r2SCAN meta-GGA gives the (010) surface of RbCl2F [Cm, #8] (d_slab = 4.6 Å) a conduction band minimum below the vacuum level of 3.42 eV.
r²SCAN+D3(BJ) gives a sheet of SnZnS2 [Cm] (1 layer) (remark: doubtful) a conduction band minimum below the vacuum level of 4.03 eV.
mTASK gives a 2D sheet of CdCl2-type cobalt(II) chloride [R-3m, #166] (number of layers: 1) a conduction band minimum below the vacuum level of 4.21 eV.
r2SCAN meta-GGA gives the (010) surface of Hg2ZnTe3 [Cc] (13.5 Å film) a conduction band minimum below the vacuum level of 4.24 eV.
HSE06 hybrid DFT gives a sheet of Si2Se [Cmcm] (2 layers) a conduction band minimum below the vacuum level of 4.46 eV.
vdW-DF2 gives the (001) surface of lanthanum tantalate [I4_1/a, #88] (d_slab = 8.6 Å) a conduction band minimum below the vacuum level of 3.16 eV.
r2SCAN meta-GGA predicts that the (0001) surface of Cs2ThI6 [P-3m1, #164] (d_slab = 20.5 Å) has a conduction band minimum below the vacuum level of 2.65 eV.
r2SCAN meta-GGA gives a (100) surface slab of InGaN2 (~8 Å thick ({11-20} of the parent hexagonal lattice), outermost In replaced by Y) a conduction band minimum below the vacuum level of 2.59 eV.
HSE12 predicts that the (010) surface of In2PAs [Cm, #8] (d_slab = 10.6 Å) has a conduction band minimum below the vacuum level of 3.80 eV.
r2SCAN meta-GGA gives the (110) surface of Li4UO5 [I4/m] (18.9 Å film) a conduction band minimum below the vacuum level of 3.40 eV.
HISS predicts that the (110) surface of Ga2SiS [I-42d, #122] (d_slab = 11.7 Å) has a conduction band minimum below the vacuum level of 3.94 eV.
HSE06 hybrid DFT gives the (11-20) surface of Ga3B2P3Sb2 [R3m, #160] (d_slab = 7.5 Å) a conduction band minimum below the vacuum level of 4.03 eV.
HISS gives Bi_Se in a sheet of Sn2S3Se (substitution level 1/6) (remark: doubtful) a conduction band minimum below the vacuum level of 5.80 eV.
rSCAN gives the (001) surface of lanthanum diarsenide [P2_1/c, #14] (d_slab = 20.3 Å) a conduction band minimum below the vacuum level of 3.37 eV.
HSE06 hybrid DFT gives the (001) surface of WTiO4 [P2_1, #4] (d_slab = 15.2 Å) a conduction band minimum below the vacuum level of 5.54 eV.
BEEF-vdW predicts that the (10-10) surface of zinc hexafluorostannate [R-3, #148] (d_slab = 6.0 Å) has a conduction band minimum below the vacuum level of 6.44 eV.
r²SCAN+D3(BJ) predicts that the (001) surface of SrMgGe [Pnma, #62] (d_slab = 16.9 Å) has a conduction band minimum below the vacuum level of 2.04 eV.
HISS gives the (001) surface of NaScGe2O6 [C2/c] (10.7 Å film) a conduction band minimum below the vacuum level of 3.25 eV.
BEEF-vdW gives the (010) surface of zinc telluride [Pmmn, #59] (d_slab = 13.2 Å) a conduction band minimum below the vacuum level of 3.96 eV. Measurements on ZnTe (F-43m) find an electron affinity of 3.5 eV (approximate value).
DFT-LDA predicts that the (11-20) surface of MgCdSe2 [R-3m] (3.9 Å film) has a conduction band minimum below the vacuum level of 4.40 eV.
HSE06 hybrid DFT gives the (010) surface of Li3BrI2 [Imm2, #44] (d_slab = 13.1 Å) a conduction band minimum below the vacuum level of 2.02 eV.
r2SCAN meta-GGA gives the (100) surface of BeZnS2 [Pmn2_1, #31] (d_slab = 10.8 Å) a conduction band minimum below the vacuum level of 2.99 eV.
WC predicts that the (11-20) surface of GaAlNP [P3m1, #156] (d_slab = 3.5 Å) has a conduction band minimum below the vacuum level of 3.05 eV.
r²SCAN+D3(BJ)-ATM gives the (100) surface of copper(I) oxide [P4_32_12, #96] (d_slab = 3.7 Å) (remark: doubtful: a label or description may not fit the structure that was computed) a conduction band minimum below the vacuum level of 4.90 eV. In the lab, Cu2O (cuprite, Pn-3m) shows an electron affinity of 3.3 eV (approximate).